Computed values

| Formula | Space group | Method | Result |
|---|---|---|---|
| Nb2TiMo | Fm-3m, #225 | PBEsol | elastic constant C44 28.13 GPa; Drude plasma energy (mean over directions) 7.628 eV; resistivity times mean free path, ρλ (mean over directions) 4.540 10⁻¹⁶ Ω m²; Poisson's ratio (Hill average) 0.403; longitudinal speed of sound in a polycrystal 5.340 km/s; transverse speed of sound in a polycrystal 2.152 km/s |
| BaLa2Se4 | Fd-3m, #227 | PBEsol | elastic constant C44 12.89 GPa; Poisson's ratio (Hill average) 0.439 |
| ordered Mg0.8Zn0.2S | R3m, #160 | PET-MAD-S 1.6 (machine-learned potential) | elastic constant C44 19.02 GPa; Poisson's ratio (Hill average) 0.334; longitudinal speed of sound in a polycrystal 6.126 km/s; transverse speed of sound in a polycrystal 3.059 km/s; elastic Debye temperature 364.5 K |
| RhIr2Al3 | P4/mmm, #123 | PET-OMat-S (machine-learned potential) | elastic constant C44 119.9 GPa; Poisson's ratio (Hill average) 0.295; longitudinal speed of sound in a polycrystal 5.508 km/s; transverse speed of sound in a polycrystal 2.969 km/s; elastic Debye temperature 413.1 K |